DFT results

Within PBEsol+U, the (100) surface of YCuO3 (space group Pnma) (12.4 Å film) is found to have an ionization potential (IP) of 5.8 eV. Within DFT (r2SCAN), LaAuSTe (space group Pbcm, no. 57) is found to have a computed widest band gap in the vicinity of the Fermi level of 0.871 eV and a computed energy of the lowest unoccupied state relative to the highest occupied state of 0.871 eV. The (101) surface of yttrium cobalt antimonide (YCoSb2) (space group P4/nmm, no. 129) (7.8 Å thin film) was studied in DFT (r2SCAN), where its workfunction equals 4.5 eV. Within B3LYP, Re substituting for Ni in NiTa2O6 (space group P42/mnm) (1 in 4) (remark: doubtful) is found to have a computed widest band gap in the vicinity of the Fermi level of 1.592 eV. calcium palladium germanide (Ca6Pd2Ge) (space group P-62m, no. 189) was studied in DFT (r2SCAN), where its formation enthalpy equals -0.5 eV atom⁻¹. The (010) surface of HgSn3SbAs (space group P21/m) (4.1 Å film) was studied in DFT (r2SCAN), where its mean distance to the closest neighbouring atom equals 2.794 angstrom, its vertical distance between the film's topmost and bottommost nuclei equals 3.006 angstrom and its closest atom–atom distance equals 2.703 angstrom. Within hybrid DFT (HSE06), Cl_Te in francium potassium silver telluride (FrKAg2Te2) (space group P-3m1, no. 164) (1 in every 8 substituted) (remark: doubtful: it includes the strain energy of another functional's geometry) is found to have a substitution energy E_sub of 0.7 eV. Se_S⁰ (site 3 of 3) in TaMoS3Se (space group P-3m1, no. 164) (36-atom supercell, referenced to the pure elements) was studied in MACE-MPA-0 (machine-learned potential) (remark: doubtful: it includes the strain energy of another functional's geometry), where its formation energy equals 0.4 eV.